- reaction MoCp(CO)2(NO)* → MoCp(CO)(NO)* + CO* on Mo(110) precovered with 1.1 (Cp) per nm², surface cell area 1.75 nm²: harmonic transition-state theory on rev-vdW-DF2 (remark: this method missed its lab check on clean surfaces' barriers; the barrier may be too high, as the path starts above the reactants' lowest state; may be too fast, as any rise to the separated fragments isn't counted) log10 of the unblocked reaction probability per gas-surface encounter at 300 °C (no blocking by the layer) 0.0
- solid B3N3H3Br3 (SMILES BrB1NB(Br)NB(Br)N1), orthorhombic molecular crystal, Pnma (No. 62), Z = 4: PBE0-D4//rev-vdW-DF2 (remark: the same calculation in rev-vdW-DF2 missed its lab check on differences between like compounds; melting and decomposition are ignored) decadic logarithm of the saturation pressure p$_{sat}$ in Pa at 25 °C -1.2, decadic logarithm of the saturation pressure p$_{sat}$ in Pa at 50 °C 0.0, decadic logarithm of the saturation pressure p$_{sat}$ in Pa at 100 °C 1.9, decadic logarithm of the saturation pressure p$_{sat}$ in Pa at 150 °C 3.4, equilibrium sublimation temperature at p = 1 Torr 379 K
- gas-phase reaction WCl5 + SiH3OSiOSiH3 → W(SiCl(OSiH3)2)Cl4, second reactant: a molecular model of a twofold Si, which is a silylene; surface modeled: silica: ωB97X-D3(BJ) (remark: the new group bends back onto the metal, which a surface may not allow; the bond is only partly broken in the product) 298 K reaction entropy at 1 bar -194.9 J/(mol K), zero-point energy correction to the reaction enthalpy 9.0 kJ/mol
- NH$_3$ adsorbed on Al/Co-terminated CoAl(110), surface cell area 0.91 nm²: r2SCAN+rVV10//rev-vdW-DF2 (remark: not checked against measurements; the slab's lower magnetic state isn't used) mean energy of adsorption per adsorbed species at 1.1 nm⁻² (more negative = stronger binding, zero = unbound) -1.12 eV, mean energy of adsorption per adsorbed species at 2.2 nm⁻² (more negative = stronger binding, zero = unbound) -1.05 eV, mean energy of adsorption per adsorbed species at 3.3 nm⁻² (more negative = stronger binding, zero = unbound) -0.92 eV, mean energy of adsorption per adsorbed species at 4.4 nm⁻² (more negative = stronger binding, zero = unbound) -0.85 eV, mean energy of adsorption per adsorbed species at 5.5 nm⁻² (more negative = stronger binding, zero = unbound) -0.75 eV, mean energy of adsorption per adsorbed species at 6.6 nm⁻² (more negative = stronger binding, zero = unbound) -0.65 eV
- CCHCHCHC(ads) on hex. MoSi$_2$(10$\bar{1}$1) (Si-term.): rev-vdW-DF2 (remark: this method missed its lab check) reaction energy of formation from gaseous CH$_4$ and gaseous H$_2$ 5.71 eV
- the Σ59 (7-13)[11-2] symmetric tilt grain boundary in rock-salt TiN: r2SCAN + Landauer transport (remark: this method missed its lab check on pure metals' clean boundaries; may not be converged) resistance–area product (RA) 1.37 fΩ m², mean electron reflectance 62.6 %, Landauer conductance divided by cross-sectional area 0.4570 ×10¹⁵ S/m²
- Si$_{0.5}$Ge$_{0.5}$(100)-(2×1) with its dimer atoms each bearing one F, etch step F(g) → F (on its neighbour Si), with the surface's Si-Si parted (the first reaction of F• near the Ge-Si dimer bond of (*Ge)2(*SiF)GeF), 1.22 nm² surface cell: HSE06-D3(BJ)//r2SCAN+rVV10 (remark: not checked against measurements; a structure isn't fully relaxed; its electronic state is in doubt; one random arrangement of the alloy) product energy with respect to the separated reactants -3.44 eV
- 2H-WSe$_2$ (P63/mmc) substitutionally doped with niobium to 6.7×10²⁰ cm⁻³ (4.17% of the tungsten sites), layered bulk crystal, periodic neutral dopants, pristine r2SCAN+rVV10 cell, no SOC: TASK on r2SCAN+rVV10 geometries (remark: the same calculation in HSE06 missed its lab check) c-axis optical effective mass of the pure host with the Fermi level rigidly shifted to give the same hole density 1.18 m₀, optical (conductivity) effective mass of holes normal to the c axis (undoped host, RBA, same carrier density) 0.708 m₀
- a free-standing (001) film of 8 cation layers cut from monoclinic (P21/c) HfO2, with 2 H2O taken up on each face per 26 Å² cell: r2SCAN+rVV10 (remark: not checked against measurements) E$_{form}$ from bulk monoclinic P21/c and free molecular H$_2$O at 0 K -7.4 meV per cation
- α-quartz O$_2$Si (space group P3$_2$21, no. 154), Ir$_{\mathrm{Si}}$, M$_{tot}$ = 2 μ_B at q = -3, M$_{tot}$ = 1 μ_B at q = -4: DD-r2SCAN (remark: the spin is unsure; an unsure charge correction; such values missed their lab check) PL FWHM (0 K, hole capture, initial charge -4) 0.59 eV
- gaseous CoMe(CO)2, name: dicarbonyl(methyl)cobalt: B2GP-PLYP-D3(BJ)//ωB97X-D3(BJ) (remark: the singlet is spin-contaminated, so the true gap may differ much) E(singlet) − E(triplet) 0.27 eV
- IrNb (space group Pmma, no. 51): LAK (remark: not checked against measurements; the lattice has imaginary phonons at 295 K in one or more functionals) resistivity–mean free path product for transport along a, constant-λ approximation 11.0 ×10⁻¹⁶ Ω m², product of bulk resistivity and electron mean free path for current along b, with constant mean free path 6.62 ×10⁻¹⁶ Ω m², product of bulk resistivity and electron mean free path for current along c, with constant mean free path 8.89 ×10⁻¹⁶ Ω m², orientation-averaged ρ₀λ figure of merit in the constant-mean-free-path approximation 8.46 ×10⁻¹⁶ Ω m²
- binding of C$_6$H$_4$O$_2$²⁻ to [Ru(C$_6$H$_4$O$_2$)(H$_2$O)$_4$]⁺ in water to give [Ru(C$_6$H$_4$O$_2$)$_2$(H$_2$O)$_2$]⁻ and 2 H$_2$O, ligand, in any protonation state: catecholate: ωB97M-V/SMD//B3LYP-D4 with no outer waters (remark: this method missed its lab check; the method's mean absolute error on like measurements is 8.1 log units) log K for binding at 25 °C 33.4, Δ$_r$G⦵(25 °C) -190.6 kJ/mol
- C (space group Fd$\bar{3}$m, no. 227), Al$_{\mathrm{C}}$, M$_{tot}$ = 2 μ_B at q = +1, M$_{tot}$ = 1 μ_B at q = 0: HISS mass-weighted lattice relaxation ΔQ between the +1 and 0 charge states 0.45 amu^½ Å, maximum displacement of any atom between the q = +1 and q = 0 geometries 0.05 Å
- monoclinic O$_2$Zr, Ge$_{\mathrm{Zr}}$, charge -2, atom: Ge with 3 O at 1.94 to 2.03 Å, part of the defect: HSE06 ΔSCF on r2SCAN geometries (remark: such values missed their lab check) Ge 2p binding energy minus that of germanium substituting for zirconium in charge state 0 -2.28 eV
- neutral Ti atom interacting with a neutral As atom in vacuum, lowest-lying state found, measured from the free-atom dissociation limit: scalar-relativistic r2SCAN (remark: not checked against measurements; r2SCAN's free Ti atom has a configuration that isn't the lowest in CCSD(T)) interaction energy at a separation of 0.9 Å 168.7 eV, interaction energy at a separation of 1 Å 107.6 eV, interaction energy at a separation of 1.1 Å 68.10 eV, interaction energy at a separation of 1.2 Å 43.37 eV, interaction energy at a separation of 1.3 Å 27.64 eV, interaction energy at a separation of 1.4 Å 17.10 eV
- oxygen vacancy (V_O) in amorphous indium gallium zinc oxide with In:Ga:Zn = 10:1:1: r²SCAN (remark: a learned potential made the glass; not checked against measurements) σ(E$_m$) for long-range migration from the deepest site, over samples, q = +2 0.06 eV
- one Fe atom on free-standing pristine monolayer 1T-HfSe2, where it lands: r2SCAN+rVV10 net Bader charge of Fe 0.42 e, Hirshfeld spin moment of Fe 2.62 Bohr magnetons, net spin moment 2 Bohr magnetons, nearest-neighbor Fe–Se distance 2.33 Å, nearest-neighbor Fe–Hf distance 2.85 Å
- O-atom transfer Ni(CO)$_3$(g) + N$_2$O(g) → NiO(CO)$_3$(g) + N$_2$(g): r2SCAN-D4//ωB97X-D3(BJ) (remark: the same calculation in ωB97M-V missed its lab check on transition metals' reaction enthalpies; a species has a lower, rearranged form) heat of reaction ΔH at 298 K 5.7 kJ/mol
- F on O's site in amorphous In-Ga-Zn oxide (In:Ga:Zn = 1:1:2), at an O site originally bonded to Zn at 1.94 Å, Zn at 2.00 Å, In at 2.12 Å, Ga at 2.14 Å: HSE06 (remark: a learned potential made the glass; not checked against measurements; one site in one model; includes a lasting rearrangement of the glass) energy of the oxygen vacancy filling reaction with half a molecule of F$_2$ (defect charge 0 unfilled and +1 filled, Fermi level at the conduction band minimum, negative if favoured) -3.91 eV, energy of the oxygen vacancy filling reaction with half a molecule of F$_2$ (defect charge +2 unfilled and +1 filled, Fermi level at the conduction band minimum, negative if favoured) -5.08 eV
- gas-phase dissociative electron attachment e⁻ + Zr(NMe2) → Zr + NMe2⁻: PBE0-D3(BJ)//ωB97X-D3(BJ) (remark: not checked against measurements; a ground state's spin is unsure; an atom's spin-orbit lowering may be too small) thermodynamic threshold (T = 0 K) 3.11 eV
- an adatom of Pt on free-standing monolayer arsenene (buckled honeycomb): HSE06 (remark: the same atoms are lower as another defect; depends on the cell's size; a hybrid suits the metal reservoir poorly; not checked against measurements) neutral defect formation energy referenced to fcc Pt 1.53 eV
- O/NiAl(110) with 1.1 O atoms nm⁻² adsorbed on the originally clean surface, removal of one surface atom as NiO(g), 0.92 nm² surface cell: rev-vdW-DF2//r2SCAN+rVV10 (remark: not checked against measurements; an upper bound) energy of removal at the most favourable site found, using surface ligands where any are needed 7.16 eV
- Si-doped m-HfO$_2$ (P21/c), 6.25 cat% Si, +3% biaxial strain relative to the polar phase's (001) plane, lowest-energy orientation for this phase, one Hf$_{30}$Si$_2$O$_{64}$ SQS cell: r2SCAN+rVV10 mean BEC of Si 4.04 e, mean BEC of Hf 5.08 e, mean BEC of O -2.51 e